First-principles data

Formula & Symmetry & System & Method & Remark & Result \\
\hline
the gas-phase dissociative electron attachment e⁻ + Rh(dmae)2 → Rh(dmae)⁻ + dmae & - & dmae: 2-dimethylaminoethoxo & ωB97M-V//ωB97X-D3(BJ) & not checked against measurements; a ground state's spin is unsure & thermochemical threshold energy at 0 K 4.47 eV \\
RuCp2 adsorbed on Ir(111), with a quarter layer of O in fcc hollows (2×2) & - & adsorbed as the whole molecule, 0.98 per square nanometre & rev-vdW-DF2 & not checked against measurements; partly dissociated, with a bond stretched by over 18% & adsorption energy (negative if bound) -0.96 eV \\
gaseous SeCl(SMe) & - & name: chloro(methanethiolato)selenium & ωB97M-V//ωB97X-D3(BJ) & - & Se 4p share of the extra electron's orbital in the relaxed anion 62 %; S 3p share of the extra electron's orbital in the relaxed anion 20 %; Cl 3p share of the extra electron's orbital in the relaxed anion 14 %; root-mean-square radius of the extra electron's orbital in the relaxed anion 2.0 Å \\
cyclo[CCHCHCHCHCH]* → cyclo[CCCHCHCHCH]* + H* on Ru(0001) & - & - & RPBE//rev-vdW-DF2 & - & activation barrier from the adsorbed reactant 0.61 eV \\
SiCl3CH3* on Si-terminated Mo3Si(110) & - & - & optB88-vdW//rev-vdW-DF2 & the same calculation in rev-vdW-DF2 missed its lab check & adsorption energy (negative if bound) -0.58 eV; formation energy (against CH4(g), SiH4(g), HCl(g) and H2(g)) -3.04 eV \\
atomic H adsorbed on Co/Si-terminated CoSi(100) precovered with 13.7 Si per nm² & - & 1.17 nm² cell & rev-vdW-DF2 & - & shortest bond from adsorbate H to surface Si 1.50 Å \\
hafnia & P2_1/c & baddeleyite structure, a < b < c, β = 100°, (101)[010] shear, all other stress components relaxed & GGA-PBEsol & not checked against measurements & engineering shear strain at the peak stress 17.5 % \\
melt-quenched amorphous InGaZnO4 (quench rate 270 K/ps) & - & O atom (bonded to 1 In, 1 Ga and 1 Zn; 3.52 Å from the defect) at an O vacancy holding two H (charge 0; as two H on metals; the missing O was bonded to 2 In, 1 Ga and 1 Zn; nearest metals Ga at 1.8 Å, In at 2.2 Å, In at 2.3 Å, Zn at 2.3 Å and In at 3.6 Å) & LAK on r2SCAN geometries & such values missed their lab check; a learned potential made the glass & quadrupole coupling C_Q of ¹⁷O -5.05 MHz \\
[Ga(H2O)6]³⁺(aq) + CH4N2S(aq) ⇌ [Ga(CH4N2S)(H2O)5]³⁺(aq) + H2O & - & ligand, in any protonation state: thiourea & PBE0-D3(BJ)/SMD//B3LYP-D4 with 12 explicit outer waters & the same calculation in ωB97M-V/SMD missed its lab check; the method's mean absolute error on like measurements is 2.2 log units; a structure keeps a stray imaginary mode & log10 of the binding constant at 25 °C -2.5 \\
Pca2_1 HfO2:(Y,Si) with 12.5% Y and 6.25% Si on the cation sublattice and 3.12% charge-compensating V_O on the O sublattice & - & σ = 0, Hf26Y4Si2O62 SQS (one configuration), monodomain, direction 1 = longest axis, direction 3 = +P defined from the fluorite structure & r2SCAN+rVV10 & the polar phase is strongly distorted; functionals disagree widely & clamped-ion piezoelectric constant e33 0.43 C/m²; internal-strain part of the piezoelectric constant e33 -2.01 C/m² \\
amorphous InGaZnO_x (In/Ga/Zn molar ratio 2/1/1) & - & O atom (neighbours Zn at 1.88 Å (which has 4 O), In at 2.15 Å (5 O), In at 2.19 Å (5 O)), pristine, quenched model 4, 1 eV broadening, energies calibrated against the measured ZnO peak & LAK with a full core hole on r2SCAN geometries & not checked against measurements; a learned potential made the glass & peak cross-section of the O K-edge absorption (1st of 4 peaks) 1.08 Mb; peak cross-section of the O K-edge absorption (2nd of 4 peaks) 0.65 Mb; peak cross-section of the O K-edge absorption (3rd of 4 peaks) 0.50 Mb; peak cross-section of the O K-edge absorption (4th of 4 peaks) 0.40 Mb \\
non-crystalline In-Ga oxide of metal composition In:Ga = 1:1 & - & O atom (bonded to 1 In and 3 Ga; 3.30 Å from the defect) at an O vacancy (charge 0; the missing O was bonded to 3 In and 1 Ga; nearest metals Ga at 1.8 Å, In at 1.8 Å, In at 2.2 Å, In at 2.5 Å and Ga at 3.3 Å) & HSE06 on r2SCAN geometries & such values missed their lab check; a learned potential made the glass & quadrupole coupling C_Q of ¹⁷O -3.27 MHz \\
amorphous Al2O3 surface with OH at an areal density of 7.2 nm⁻² & - & Al atom (bonded to 3 C, and to O of the surface) of intact adsorbed AlMe3, surface coverage 0.90 nm⁻² & PBEsol ΔSCF on r2SCAN+rVV10 geometries & not checked against measurements; one small patch, and a learned potential made the glass; the surface is metastable, as it has a lower form; at best metastable, as a reacted form is lower; a bond of the surface opens & core-level Al 2p3/2 binding-energy shift (relative to Al bonded to 3 C in gaseous AlMe3) -2.41 eV \\
gallium nitride & - & O(N)-F(i), charge +1, spin 1/2, about C1 symmetry, nucleus: Ga with 4 N at 1.95 to 1.96 Å, 2.7 Å from the atom with the most spin & DD-PBE0 on HSE06 geometries & this charge is never the stable one & net spin on the atom (in its Voronoi cell) -0.001 electrons \\
AlN (wurtzite), Hf content 18.8% of cation sites, compensating cation vacancies 6.25% of cation sites & - & 0 GPa, one Al36Hf9N48 quasirandom supercell, lowest of the unconstrained ferroelectric switching paths found, 48 formula units & r2SCAN+rVV10 & not checked against measurements & switching barrier 53.1 meV per formula unit \\
ordered Ga0.125Al0.875N & Cm & Zr(Al), chemically ordered alloy, 4b site, 4 N neighbors, mean bond length 1.89 Å & r²SCAN & this charge state isn't settled & distance from the Zr atom to its nearest neighbour, N (charge 0) 2.05 Å; displacement of the Zr atom from the lattice site (charge 0) 0.23 Å \\
the reaction Al(acac)I* → AlI* + acac* on Al/Sc-terminated Al3Sc(111) & - & acac: acetylacetonate & optB88-vdW//rev-vdW-DF2 & the same calculation in rev-vdW-DF2 missed its lab check; DFT didn't follow the whole path & activation barrier from the adsorbed reactant 0.97 eV \\
hydrogenated amorphous silicon nitride (a-SiN:H, 20 at.% H, Si44N62H26 supercell) & - & one He atom, lowest-energy site in one cell, centered 2.18 Å from the nearest atom of the pristine glass, shortest contact He–H 2.25 Å & r2SCAN+rVV10 & not checked against measurements; the glass is a bond-switching model & solution energy (from the free gas, negative if bound) 0.07 eV; zero-point correction to the solution energy 0.03 eV \\
the transition state of the gas-phase abstraction Al(C2H5)3 + OH → Al(CH3CH)(C2H5)2 + H2O & - & doublet path & ωB97X-D3(BJ) & - & C-H distance (breaking bond) 1.46 Å; C-H Mayer bond order (breaking bond) 0.40; O-H distance (forming bond) 1.21 Å; O-H Mayer bond order (forming bond) 0.47 \\
gas-phase dissociative electron attachment e⁻ + AlH(NHtBu) → AlH + NHtBu⁻ & - & - & B2GP-PLYP-D3(BJ)//ωB97X-D3(BJ) & not checked against measurements & thermochemical threshold energy at 0 K 2.14 eV \\
gallium arsenide & - & O(i), defect charge of -2 & r²SCAN & such values missed their lab check; one k-point can split like atoms by about 0.3 eV & initial-state As 3d binding-energy shift from the perfect crystal (mean over 6 atoms 3.0 Å from the defect's centre) -0.69 eV \\
zinc oxide & - & Pt(Zn), charge +2, spin 1, about C3v symmetry, nucleus: Zn with 4 O at 1.92 to 2.07 Å, 3.04 Å from the atom with the most spin, mean of 3 alike & HSE & the ground state is unsure; the isotropic part lacks core polarization & isotropic ⁶⁷Zn hyperfine coupling a -2.44 MHz; axial ⁶⁷Zn hyperfine coupling b (A∥ = a + 2b) 0.07 MHz \\
bare bixbyite In2O3(111) & - & etch step CHF3(g) → CHF2 (on 1 O) + F (on 2 In) (CHF3 breaking its C-F bond), 1.78 nm² cell & r2SCAN+rVV10 & - & highest occupied level of the slab (before the step, relative to vacuum) -6.52 eV; lowest unoccupied level of the slab (before the step, relative to vacuum) -5.13 eV; change in the cell's outward dipole (at the transition state, from the surface before the step) 0.54 e Å \\
the aqueous cleavage of the Si-O bond of Si(OH)3-OSn(OH)3 (a cluster model of a silicate of Sn) by F⁻ & - & 3 further explicit waters, etchant at 1 mol/L, an alternative to the lowest path found, associative path & ωB97M-V/C-PCM//B3LYP-D4 & this method missed its lab check; the metal has fewer neighbors than in many solids, so may react far more easily than its film; the metal may hold too few waters; forms with a further bridge, which can be much lower, were left out & Gibbs energy barrier at 25 °C (largest rise from the reactants or any minimum reached first) 72.2 kJ/mol \\